Within r2SCAN+rVV10, SnP$_2$N$_4$ (space group Pna2$_1$) is found to have a cell volume per atom of 12.7 Å^3/atom.
Within r2SCAN+rVV10, half-Heusler LiMgSb is found to have an elastic shear modulus of 30 GPa and a Young's modulus E of 72 GPa.
Within r2SCAN+rVV10, La3Cu3As4 (space group I-43d) is found to have a net spin moment of 0.00 μB/atom.
LiLu$_2$CuSe$_4$ (space group Pm) was studied in r2SCAN+rVV10, where its ΔH$_f$ equals -1.60 eV/atom.
Ga$_5$Cr$_7$O$_{17}$ (space group Cmcm) was studied in r2SCAN+U, where its calculated electronic band gap equals 2.20 eV.
Within r2SCAN+rVV10, Ti$_4$S$_5$ (space group P6$_3$/mmc) is found to have an interlayer slip barrier per unit area of 3.30 meV Å⁻² and an energy barrier for interlayer sliding at the more resistant gap if two exist of 3.30 meV Å⁻².
Ga$_3$W$_2$S$_7$ (space group P-6) was studied in HSE06+D3, where its calculated lowest direct bandgap equals 2.32 eV, its calculated band gap including spin-orbit coupling equals 1.90 eV, its mass density equals 5.66 g/cm³ and its signed distance to the hull of all other phases (positive above) equals 25 meV atom⁻¹.
Within a learned potential, on a structure that the potential relaxed and DFT didn't, Cu$_2$VO$_4$ (space group I4$_1$/amd) is found to have an equilibrium volume V$_0$ from ML force field relaxation only (no DFT relaxation) of 10.79 Å^3/atom, a ΔE$_f$ with both energy and relaxation from an ML potential instead of DFT of -1.505 eV/atom and a ML-potential decomposition energy (negative if stable, structure relaxed by the potential and not by DFT) of 23 meV atom⁻¹.
Pb$_3$Bi$_2$S$_6$ (space group R-3m) was studied in HSE06 with spin-orbit coupling, where its ΔE$_g$ (smallest vertical gap minus band gap, HSE06 with SOC) equals 0.00 eV and its decrease in the HSE06 bandgap on including SOC equals 0.54 eV.
Within r2SCAN, from the Fermi surface, CaCu5-type LaNi$_5$ (space group P6/mmm) is found to have an average unscreened plasma frequency of 3.95 eV.
Within HSE06, as a correction to r2SCAN, a (211)-oriented pyrochlore Gd$_2$Hf$_2$O$_7$ surface (against: SiC) (remark: a learned potential puts a cut that couldn't be used 0.49 J/m² lower) is found to have a HSE06-calculated ionization energy (IE) of 6.63 eV and a HSE06 electron affinity of 1.63 eV.
Within r2SCAN+rVV10, a (010)-oriented Al$_2$Te$_3$ surface (space group Cc) (remark: perhaps lowered by a distortion) is found to have an E$_{surf}$ of 0.53 J/m^2.